First-principles data

compound & space group & theory & result \\
\hline
CrPSe3S & C2/m & r2SCAN+rVV10 & highest phonon frequency 487 cm-1; highest longitudinal phonon frequency at gamma 479 cm-1; mean phonon frequency 216 cm-1; Debye temperature of the mean phonon frequency 414 K; widest phonon gap 118 cm-1; zero point energy 40.1 meV/atom \\
NaBa3SbO6 & R-3c & DFT (r2SCAN) & highest phonon frequency 615 cm-1; mean phonon frequency 268 cm-1; Debye temperature of the mean phonon frequency 514 K; widest phonon gap 27 cm-1; zero point energy 49.8 meV/atom; isochoric specific heat at 298 K 0.356 J/(g K) \\